Simulation summary

ωB97M-V//r²SCAN+rVV10 predicts that the reaction O-H* + MoF6 → O-MoF5* + HF on rutile SnO2(110) bearing 4.7 on-top (terminal) OH and 4.7 bridging OH per square nanometre (1.29 nm² cell) (remark: r2SCAN+rVV10 missed its lab check on barriers; a lower path may exist; a proton moves first, over the path's highest saddle; sensitive to the slab's thickness) has a transition-state energy of a proton's move on adsorption (relative to the separated reactants) of -0.38 eV. transition-state theory on r²SCAN+rVV10 predicts that the reaction O-H* + Ru(tmm)(CO)3 → O-Ru(CO)3(tmm·H)* (Ru(tmm)(CO)3 = tricarbonyl(trimethylenemethane)ruthenium) at a full inhibitor layer of ethanol (bound by EtOH + OH* → C2H5O* + H2O; 5.7 per nm²), less one molecule per cell, on native cobalt oxide, modelled as wurtzite CoO(0001) with 5.7 bridging OH/nm² (1.40 nm² cell, gas at 10 Pa) (remark: not checked against measurements; a higher saddle may lie on the way; from a constrained structure, not a true saddle; the constraint may raise the top; with estimated vibrations) has a log10 of the first-order pre-exponential factor for reaction of the adsorbed species in s⁻¹ at 250 °C of 12.9 and a log10 k_fwd (k_fwd in s⁻¹, adsorbed reactant) at 250 °C of -13.3.